Calculated properties

SrBi2ZrO6 (space group R-3), on the lattice of CaBi2ZrO6
functional: PBEsol
lowest optical phonon frequency at Γ (imaginary shown as negative): 96.04 cm⁻¹
average electronic part of the relative permittivity: 5.488
polarization-averaged long-wavelength refractive index: 2.343
birefringence (n_e − n_o): -0.025

KRhF6 (space group R-3), at 10 GPa
functional: PET-OMat-S (machine-learned potential)
lowest optical phonon frequency at Γ (imaginary shown as negative): 136.8 cm⁻¹

Al₂O₉Sr₃Ti (space group P3̄m1, No. 164)
functional: PBEsol
lowest optical phonon frequency at Γ (imaginary shown as negative): 125.8 cm⁻¹

chalcopyrite CuGaS₂ (space group I4̄2d, No. 122), -1% uniaxial strain along [110]
functional: PBEsol
lowest optical phonon frequency at Γ (imaginary shown as negative): 83.67 cm⁻¹

ordered In₀.₅Al₀.₅Ge (space group P4/mmm, No. 123)
functional: PET-MAD-S 1.6 (machine-learned potential)
lowest optical phonon frequency at Γ (imaginary shown as negative): 38.56 cm⁻¹

PtS (space group P42/mmc), -4.5% biaxial strain in the (100) plane, other dimensions held
functional: PET-MAD-S 1.6 (machine-learned potential)
lowest optical phonon frequency at Γ (imaginary shown as negative): 104.6 cm⁻¹

LaS₂ (space group C2/m, No. 12)
functional: PBEsol
lowest optical phonon frequency at Γ (imaginary shown as negative): 70.53 cm⁻¹
average electronic part of the relative permittivity: 7.608
polarization-averaged long-wavelength refractive index: 2.758

CuSnP2 (space group I-42d)
functional: PET-MAD-S 1.6 (machine-learned potential)
lowest optical phonon frequency at Γ (imaginary shown as negative): 90.38 cm⁻¹

In₃PSb₂ (space group P3m1, No. 156)
functional: HSE06
lowest optical phonon frequency at Γ (imaginary shown as negative): 33.75 cm⁻¹

AgAlS2 (space group P3m1), +0.5% biaxial strain in the (10-10) plane
functional: r2SCAN
lowest optical phonon frequency at Γ (imaginary shown as negative): 30.90 cm⁻¹

Y3Ru2Cu (space group P4/mmm)
functional: PET-OMat-S (machine-learned potential)
lowest optical phonon frequency at Γ (imaginary shown as negative): 65.18 cm⁻¹

TaMoAsP (space group Imm2)
functional: PBEsol
lowest optical phonon frequency at Γ (imaginary shown as negative): 133.2 cm⁻¹
electron-phonon coupling constant λ: 0.295
average distance an electron travels between collisions at room temperature: 8.751 nm

Al₃As₃GaSb (space group P3m1, No. 156)
functional: PET-OMat-S+D3(BJ) (machine-learned potential)
lowest optical phonon frequency at Γ (imaginary shown as negative): 43.50 cm⁻¹

C15 TaV2 (space group Fd-3m)
functional: HISS
lowest optical phonon frequency at Γ (imaginary shown as negative): -116.1 cm⁻¹

wurtzite BeS (space group P63mc), +0.75% biaxial strain in the (11-20) plane
functional: r2SCAN
lowest optical phonon frequency at Γ (imaginary shown as negative): 166.0 cm⁻¹

CHfMo (space group P31m, No. 157)
functional: PET-OMat-S (machine-learned potential)
lowest optical phonon frequency at Γ (imaginary shown as negative): 84.14 cm⁻¹

As₂CsMg₄P (space group P4/mmm, No. 123), -2% biaxial strain in the (100) plane
functional: PBEsol
lowest optical phonon frequency at Γ (imaginary shown as negative): 49.45 cm⁻¹

CuGaI₄ (space group I4̄, No. 82), at 1 GPa
functional: CHGNet 0.3.0+D3(BJ) (machine-learned potential)
lowest optical phonon frequency at Γ (imaginary shown as negative): 30.82 cm⁻¹

F₂Sr₂Te₂Zn (space group P4̄m2, No. 115)
functional: r2SCAN
lowest optical phonon frequency at Γ (imaginary shown as negative): 64.20 cm⁻¹

AlAsInP (space group R3m, No. 160)
functional: r2SCAN
lowest optical phonon frequency at Γ (imaginary shown as negative): 65.07 cm⁻¹
orientation-averaged phonon thermal conductivity at room temperature: 38.66 W m⁻¹ K⁻¹
κ_L perpendicular to c at room temperature: 41.19 W m⁻¹ K⁻¹
lattice thermal conductivity in the c direction at room temperature: 33.59 W m⁻¹ K⁻¹
directionally averaged lattice thermal conductivity at room temperature without isotope scattering: 38.76 W m⁻¹ K⁻¹

AsGaS₄ (space group I4̄, No. 82)
functional: PBEsol
lowest optical phonon frequency at Γ (imaginary shown as negative): 79.30 cm⁻¹
average electronic part of the relative permittivity: 6.440
polarization-averaged long-wavelength refractive index: 2.538
birefringence (n_e − n_o): 0.088

AgCu₂FrSe₂ (space group C2/m, No. 12), -1% biaxial strain in the (010) plane
functional: PBEsol
lowest optical phonon frequency at Γ (imaginary shown as negative): 45.02 cm⁻¹
average electronic part of the relative permittivity: 5.647
polarization-averaged long-wavelength refractive index: 2.376

NaSe (space group C2/m, No. 12), on the lattice of NaS
functional: PBEsol
lowest optical phonon frequency at Γ (imaginary shown as negative): -35.92 cm⁻¹

V2PtS2Se4 (space group P3m1)
functional: rVV10
lowest optical phonon frequency at Γ (imaginary shown as negative): 26.23 cm⁻¹

wurtz-stannite Ag₂S₄SiZn
functional: r2SCAN
lowest optical phonon frequency at Γ (imaginary shown as negative): 35.00 cm⁻¹
average electronic part of the relative permittivity: 5.813
polarization-averaged long-wavelength refractive index: 2.411

Ba₂O₆PbSn (space group C2/m, No. 12), -2% uniaxial strain along [100]
functional: r2SCAN
lowest optical phonon frequency at Γ (imaginary shown as negative): 35.34 cm⁻¹

Z phase (CrNTa), -1.5% biaxial strain in the (001) plane
functional: HSE06
lowest optical phonon frequency at Γ (imaginary shown as negative): 116.3 cm⁻¹

CsIrTe₂ (space group R3̄m, No. 166), +2.25% uniaxial strain along [0001]
functional: r²SCAN+D3(BJ)-ATM
lowest optical phonon frequency at Γ (imaginary shown as negative): 47.83 cm⁻¹

AlIn₂Sb₃ (space group C222₁, No. 20)
functional: r2SCAN
lowest optical phonon frequency at Γ (imaginary shown as negative): 42.27 cm⁻¹
orientation-averaged phonon thermal conductivity at room temperature: 11.45 W m⁻¹ K⁻¹
directionally averaged lattice thermal conductivity at room temperature without isotope scattering: 11.50 W m⁻¹ K⁻¹

Al4PAs2Sb (space group I-42m), +1% uniaxial strain along [100]
functional: PET-OMat-S (machine-learned potential)
lowest optical phonon frequency at Γ (imaginary shown as negative): 86.33 cm⁻¹
orientation-averaged phonon thermal conductivity at room temperature: 30.64 W m⁻¹ K⁻¹
κ_L perpendicular to c at room temperature: 31.75 W m⁻¹ K⁻¹
lattice thermal conductivity in the c direction at room temperature: 28.41 W m⁻¹ K⁻¹
directionally averaged lattice thermal conductivity at room temperature without isotope scattering: 31.02 W m⁻¹ K⁻¹

Li₄S₄Zr (space group I4̄2m, No. 121)
functional: PBEsol
lowest optical phonon frequency at Γ (imaginary shown as negative): 112.8 cm⁻¹

3R-S₂W (space group R3m, No. 160), -2.4% uniaxial strain along [1-100]
functional: PET-OMAD-S+D3(BJ) (machine-learned potential)
lowest optical phonon frequency at Γ (imaginary shown as negative): 291.3 cm⁻¹